DFT results

When tetrakis(tert-butoxo)hafnium adsorbed on adsorbate-free amorphous HfO2 (lateral cell area 1.19 nm², under 10 Pa of gas) is calculated with transition-state theory on optB88-vdW//r2SCAN+rVV10 (remark: not checked against measurements; crowded by its periodic images; one patch of a glass that a learned potential made), the log10 θ_mol,eq (fractional, non-reactive) at 250 °C is 0.0.